Calculated properties

According to rev-vdW-DF2, the reaction WOF2* → WOF* + F* on W(110) has a W–F distance in the transition state, breaking bond of 2.78 Å, a magnitude of the imaginary frequency at the transition state in the rigid-slab approximation of 79 cm-1, a net adsorbate charge at the transition state from Bader analysis of -1.06 e and a zero-point energy correction to the forward activation energy of -0.01 eV.

At the rev-vdW-DF2 level, WOF_ads → WO_ads + F_ads on silicon-terminated tetragonal WSi$_{2}$(112) shows a W–F distance in the transition state, breaking bond of 2.12 Å, a magnitude of the imaginary frequency at the transition state in the rigid-slab approximation of 175 cm-1, a net adsorbate charge at the transition state from Bader analysis of -1.29 e and a zero-point energy correction to the forward activation energy of -0.02 eV.